DFT results

According to LDA (VWN), Ca4GaP in P4/mmm, tetragonal has a density of states within about 0.2 eV of the Fermi level of 0.526 states/eV per atom.